## α-cristobalite SiO2(101) slab with single (Q3) silanols at a coverage of 4.9 nm⁻², surface O atom (bonded to Si, and to W of the adsorbate; 0.3 Å below the adsorbate-free surface's top heavy atom) beside the adsorbed product of the step O-WCl4* + AlMe3 → O-WMeCl3* + AlMe2Cl (earlier: WCl5 binds at O-H and loses Cl as HCl), 0.61 nm⁻² coverage
r2SCAN ΔSCF on r2SCAN+rVV10 geometries results
remark: its lab check passed, but had no case like this; the product may have lower forms
core-level O 1s binding energy (from the vacuum level of the adsorbate-free surface, calibrated to one measured line): 537.81 eV
core-level O 1s binding-energy shift (relative to the substrate's own line): -0.16 eV
initial-state part of the O 1s shift (relative to the substrate's own line): 0.90 eV
final-state (screening) part of the O 1s shift (relative to the substrate's own line): -1.06 eV

## HfO2 (hafnium dioxide) [Pca2_1, #29], La–H defect pair (La(Hf)–H(i)), most stable configuration of each charge state
r²SCAN results
remark: not checked against measurements
lowest principal value of the elastic dipole (positive if it expands the crystal) (charge -2, Fermi level at the valence band top): 16.0 eV
middle principal value of the elastic dipole (positive if it expands the crystal) (charge -2, Fermi level at the valence band top): 19.7 eV
highest principal value of the elastic dipole (positive if it expands the crystal) (charge -2, Fermi level at the valence band top): 33.8 eV